Calculated properties

Task: estimate the PBEsol result for the (100) face of Cr3NAs (I4/mcm) (10.5 Å film) (remark: doubtful: the cells may be in different spin or electronic states, so their differences needn't come from the stated change).
Answer: E_vac − E_F 3.63 eV

Q: What does r2SCAN give for the (11-20) surface of Sc3Sb2S (P-3m1) (7.8 Å film)?
A: The E_vac − E_F is 3.94 eV.

Task: estimate the r2SCAN+rVV10 result for a sheet of ZrVTe4.
Answer: E_vac − E_F 5.25 eV

Q: What does r2SCAN+rVV10 give for the (11-20) face of LuScO2 (R-3m) (3.5 Å film)?
A: The E_vac − E_F is 2.65 eV.

Task: estimate the PBEsol result for the (001) face of Au5Cu2 (C2/c) (10.9 Å film) (remark: doubtful: the cells may differ in a second way, such as a distortion that only some of them made, so their differences needn't come from the stated change).
Answer: E_vac − E_F 5.07 eV

Task: estimate the PBEsol result for the (001) surface of W2Mo5 (I4/mmm) (11.0 Å film).
Answer: E_vac − E_F 4.02 eV

Task: estimate the r2SCAN result for the (101) surface of Nb4GaGe (P4/mcc) (10.0 Å film).
Answer: E_vac − E_F 3.92 eV

Q: What does r2SCAN+rVV10 give for the (001) face of NiVO4 (C2/m) (18.0 Å film)?
A: The E_vac − E_F is 6.77 eV.

Q: What does r2SCAN give for the (11-20) face of Mg5Zn (P-6m2) (7.8 Å film)?
A: The E_vac − E_F is 3.56 eV.

Task: estimate the PBEsol result for the (100) face of NbW4Mo (Cmm2) (9.5 Å film).
Answer: E_vac − E_F 4.21 eV

Task: estimate the HSE12s result for the (11-20) face of Mn4AuC2As (P-6m2) (7.4 Å film) (remark: doubtful).
Answer: E_vac − E_F 4.38 eV

Task: estimate the HSEsol+SOC result for the (110) face of MgTaRh2 (P4/mmm) (10.7 Å film).
Answer: E_vac − E_F 4.59 eV

Q: What does PBEsol give for the (010) face of Pd5Se4 (P21/c) (4.6 Å film)?
A: The E_vac − E_F is 5.17 eV.

Q: What does GAM give for the (101) surface of CuGaAl (P4/nmm) (9.9 Å film)?
A: The E_vac − E_F is 3.99 eV.

Task: estimate the r2SCAN result for the (010) face of ordered W0.5Mo0.5Ge2 (Cmmm) (16.4 Å film).
Answer: E_vac − E_F 4.48 eV

Q: What does r2SCAN give for the (101) face of V5GaGe2 (I4/mcm) (10.6 Å film)?
A: The E_vac − E_F is 4.39 eV.